DFT results

With DFT-PBE, we obtain for Zr3O (space group R-3c) a density of states at the Fermi level of 0.394 states/eV per atom.